Calculated properties

rhombohedral GaZnPS (R3m) by the study of doping limits (r²SCAN+rVV10, against HSE06's band edges) => E_CBM − E_pin for n-type doping 0.72 eV
rhombohedral Na2SiTeO6(11-20) surface (R3) by DD-RSH-CAM, as a correction to r²SCAN => ionization energy (IE) calculated with the DD-RSH-CAM hybrid functional 9.93 eV, depth of the DD-RSH-CAM conduction band minimum below the vacuum level 2.35 eV
orthorhombic Li2SiO3 (Cmc21), neutral vacant oxygen site (VO), O-rich chemical potentials by HSE06 => E_f 5.91 eV
orthorhombic Ta2CaO6 (Pnma) by HSE06, of the electrons alone, at long wavelengths => n_max − n_min 0.152, refr. index 2.059